Crystal & Space group & Case & Theory & Remark & Result \\
\hline
MgSn$_2$As$_2$ & Cmc2$_1$, no. 36 & +2% uniaxial strain along [100] & DFT (PBEsol) & - & volume 24.0 Å³ per atom \\
Fe$_6$BN$_2$ & P-31m, no. 162 & at 15 GPa & MACE-MPA-0 (machine-learned potential) & - & volume 9.2 Å³ per atom \\
Mg2HgZnS4 & Cm & +3% biaxial strain in the (010) plane & WC & - & median energy of the optical transitions 5.514 eV \\
ordered Cs$_{0.5}$Rb$_{0.5}$O & C2, no. 5 & C2 order with 62% unlike pairs & DFT-LDA & - & volume 21.8 Å³ per atom \\
Cu$_2$HgPbS$_3$Se & Cm, no. 8 & - & DFT (PBEsol) & - & energy of formation -0.22 eV per atom \\
TiTaMo$_2$O$_6$ & R3, no. 146 & - & r2SCAN-L & doubtful: a missing or small moment may come from starting with too little spin, or none & density of states within about 0.2 eV of the Fermi level 0.749 states/eV per atom \\
CrPd$_9$Ag$_2$ & P4/mmm, no. 123 & spins ferromagnetic & DFT (PBEsol) & - & energy of formation -0.03 eV per atom \\
beta1-Cu3Al & Fm-3m & +0.5% uniaxial strain along [111] & HSE06 hybrid DFT & - & density of states within about 0.2 eV of the Fermi level 0.211 states/eV per atom; mean Fermi velocity 14.91 10⁵ m/s \\
C$_{18}$H$_{10}$F$_6$ & P-1, no. 2 & - & DD-PBE0 & - & calculated smallest direct gap 2.926 eV \\
InGa$_2$TeSe$_2$ & P3m1, no. 156 & - & PET-OMAD-S+D3(BJ) (machine-learned potential) & - & lowest optical phonon at the zone centre (negative if imaginary) 19.18 cm⁻¹ \\
Ba$_2$SrAl$_2$SnO$_9$ & P-3m1, no. 164 & - & DFT (PBEsol) & - & energy of formation -2.56 eV per atom \\
YWAs3 & P21/m & -0.5% biaxial strain in the (001) plane & MVS & - & calculated smallest direct gap 0.243 eV \\
CaLi & Pm-3m, no. 221 & - & LAK & - & density of states within about 0.2 eV of the Fermi level 0.821 states/eV per atom; mean Fermi velocity 6.285 10⁵ m/s \\
TaP & I4$_1$md, no. 109 & -0.8% uniaxial strain along [110] & OFR2 & - & volume 15.6 Å³ per atom \\
Nb$_5$B$_6$ & Cmmm, no. 65 & -1% biaxial strain in the (001) plane & r2SCAN meta-GGA & - & volume 10.7 Å³ per atom \\
HfTiAl & P6$_3$/mmc, no. 194 & - & DFT (PBEsol) & - & energy of formation -0.24 eV per atom \\
Ba5SnS6 & C2/m & -3% biaxial strain in the (100) plane & DFT (PBEsol) & doubtful: two programs disagree under PBEsol & energy relative to the unstrained cell 12.54 meV/atom \\
A15 V3Pt & Pm-3n & -1% uniaxial strain along [111] & MEAM (force field) & - & energy relative to the unstrained cell 0.520 meV/atom; uniaxial stress, positive in tension -1.191 GPa \\
Ti3MnPd4 & P4/mmm & -0.8% biaxial strain in the (001) plane & PET-OMat-S (machine-learned potential) & - & volume 15.0 Å³ per atom \\
BeZn3SSe3 & Cm & - & PET-OMat-S (machine-learned potential) & - & energy of formation -0.74 eV per atom \\
Ti$_2$FeIr$_2$CuGa$_2$ & P-4m2, no. 115 & P-4m2 order with 100% unlike pairs & BLYP & doubtful & spin polarisation near the Fermi level 4.53 %; largest spin moment on one atom 0.081 μB \\
MgCu$_2$SnTe$_4$ & I-42m, no. 121 & - & TM & - & volume 29.2 Å³ per atom \\
Mn3NiAl4 & Pmmm & - & PET-OMat-S (machine-learned potential) & - & energy of formation -0.36 eV per atom \\
ordered LiSn$_{0.5}$Ge$_{0.5}$S$_2$ & Cm, no. 8 & - & HSE06+BSE & - & refractive index at 589 nm with excitons 3.138 \\
Ru3Co2Ni5 & R-3m & - & MACE-MPA-0 (machine-learned potential) & - & elastic constant C11 379.2 GPa; elastic constant C12 184.0 GPa; elastic constant C13 130.2 GPa; elastic constant C33 394.5 GPa; elastic constant C44 37.63 GPa \\
Hf$_4$CdC$_2$As & P-6m2, no. 187 & - & DFT (PBEsol) & - & volume 16.3 Å³ per atom \\
CdSiF$_6$ & R-3, no. 148 & - & AM05 & - & mean electron mass 0.61 electron masses \\
TiMnV$_4$Mo$_2$ & Pmmn, no. 59 & -0.8% biaxial strain in the (001) plane & DFT (PBEsol) & - & volume 13.5 Å³ per atom \\
Lu2MoO6 & I-42m & - & PET-OMAD-S (machine-learned potential) & - & lowest optical phonon at the zone centre (negative if imaginary) -85.26 cm⁻¹ \\
CaScCu2Ge2 & P-3m1 & - & DFT (PBEsol) & - & volume 17.8 Å³ per atom \\
ordered Hf$_2$NiAs$_{0.75}$P$_{0.25}$ & Cm, no. 8 & - & PET-OMat-S (machine-learned potential) & - & energy of formation -0.83 eV per atom \\
double perovskite La$_2$FeCoO$_6$ & R-3, no. 148 & - & r2SCAN meta-GGA & - & volume 11.5 Å³ per atom \\